{"compound": "zinc-blende gallium(III) phosphide", "system": "W replacing Ga, charge state -1", "method": "DFT (r2SCAN)", "average partial charge from Bader analysis of 4 phosphorus atoms 2.3 Å away from the defect center [e]": -0.79, "average partial charge from Bader analysis of 3 gallium atoms 3.8 Å away from the defect center [e]": 0.77, "average partial charge from Bader analysis of 8 gallium atoms 3.9 Å away from the defect center [e]": 0.77}
{"compound": "zinc-blende indium(III) phosphide", "space_group": "#216", "system": "C replacing P neighboring a vacancy on the P sublattice, charge state 0", "method": "DFT (r2SCAN)", "Bader partial charge q on one phosphorus atom lying 5.6 Å from the defect center [e]": -0.82, "Bader partial charge q on one phosphorus atom lying 6.2 Å from the defect center [e]": -0.83}